Calculated properties

With DFT (r2SCAN), we obtain for ZrMnPt2 (space group I-4m2) a NN Mn–Pt separation of 2.78 Å and a NN Zr–Pt separation of 2.78 Å.